DFT results

crystal & symmetry & observed & method & remark & E_form [eV atom⁻¹] \\
\hline
AgNCO & P21/m & formation enthalpy -21.2 kcal/mol, or -0.23 eV/atom (cyanate, single crystal) & MS0 & doubtful: it includes the strain energy of another functional's geometry & -0.18 \\
Ge1 Hf4 Si3 & Pmm2 & - & r2SCAN+SOC & - & -0.51 \\
As1 Ga5 N2 Sb2 & R3m & - & DFT-LDA & doubtful: it includes the strain energy of another functional's geometry & 0.03 \\
Ag1 B1 Hg2 Se4 & I4̄ & - & optPBE-vdW & - & -0.08 \\
Co2 Ge2 Zr1 & I4/mmm & - & r2SCAN-L & doubtful: it includes the strain energy of another functional's geometry & -0.42 \\
Cl4 Fr2 I1 Na3 & Cm & - & HSE06 hybrid DFT & - & -1.84 \\
La2Co3Ge & R-3m & - & GGA-PBEsol & - & -0.27 \\
Cd4 S1 Se1 Te2 & P3m1 & - & PET-OMAD-S (machine-learned potential) & - & -0.46 \\